First-principles data

According to r²SCAN ΔSCF on r²SCAN+rVV10 geometries, a Ti atom (bonded to 4 F, and to 2 O of the surface) of intact adsorbed TiF4 on amorphous HfO2 with 6.7 OH groups/nm² (coverage 0.84 × 10¹⁴ cm⁻²) (remark: not checked against measurements; one small patch, and a learned potential made the glass; partly dissociated, with a bond stretched by over 18%; a bond of the surface opens; less sure for a transition metal in a compound) has an initial-state contribution to the Ti 2p3/2 core-level shift relative to Ti bonded to 4 F in gas-phase TiF4 of -1.10 eV.